DFT results

BaPd2O4 (space group I41/a) / HSE06 / largest absolute integrated magnetization in any Pd atomic sphere 0.42 μ_B / largest absolute integrated magnetization in any O atomic sphere 0.25 μ_B
SeS (space group C2) / HSE06 / calculated energy band gap 2.41 eV
NiC2N2H4S4 (space group P21/c, monoclinic) / r²SCAN+rVV10 shifted to the HSE06 gap / RI at 589 nm (along b) 1.92 / refractive index n for 589 nm light polarised almost normal to the a–b plane 2.14 / RI at 589 nm (vibration direction 6° from a) 2.35
Ca2Ir4ZnP3 (space group P-4m2) / r2SCAN / interband imaginary permittivity ε″ at 0.5 eV 19 / interband imaginary permittivity ε″ at 0.75 eV 31 / interband imaginary permittivity ε″ at 1 eV 35 / interband imaginary permittivity ε″ at 1.25 eV 34 / interband imaginary permittivity ε″ at 1.5 eV 27 / interband imaginary permittivity ε″ at 2 eV 21
Rb5Br4F (space group I4, tetragonal) / r²SCAN+rVV10 / electron effective mass in the ab plane 0.41 mₑ / electron effective mass along [001] 0.39 mₑ
NbSbO4 (space group P-1) / r2SCAN / band-gap shift per unit pressure -7.1 meV/GPa / calculated band-gap deformation potential dE_g/d ln V 0.44 eV / calculated hydrostatic deformation potential of the lowest direct gap (dE/d ln V) 0.70 eV / bulk modulus (K) 61.0 GPa
Ti3TaIn2 (space group P4/mmm) / r2SCAN / logarithmic derivative of the magnetic moment with respect to volume 8.62 / bulk modulus (K) 110 GPa
Rb2PdCl4 (space group P4/mmm) / r²SCAN+rVV10 / Cl quadrupolar coupling constant CQ (absolute value) 35.1 MHz / frequency of the uppermost Cl NQR line 17.6 MHz